Within HSE06 ΔSCF on r²SCAN+rVV10 geometries, a surface Ga atom (bonded to 3 N, and to C of the adsorbate; 0.1 Å above the adsorbate-free surface's top heavy atom) beside intact adsorbed AlEt3 on bare GaN(10-10) surface (at a coverage of 1.01/nm²) (remark: its lab check passed, but had no case like this; at best metastable, as a reacted form is lower) is found to have a core-level Ga 2p3/2 binding-energy shift (relative to the substrate's own line) of 0.19 eV. Within HSE06 ΔSCF on r²SCAN+rVV10 geometries, a surface Ga atom (bonded to 3 O, and to N of the adsorbate; level with the adsorbate-free surface's top heavy atom; Ga-O 1.78 to 1.88 Å, Ga-adsorbate N 2.05 Å) beside reacted SiMe2(NMe2)2 (split into C4H12NSi (on Ga and O) and C2H6N (on Ga)) on clean β-Ga2O3(010) surface (at a coverage of 0.73/nm²) (remark: its lab check passed, but had no case like this; the surface is metastable, as it has a lower form; other products may be lower) is found to have a core-level Ga 2p3/2 binding-energy shift (relative to the substrate's own line) of -0.21 eV.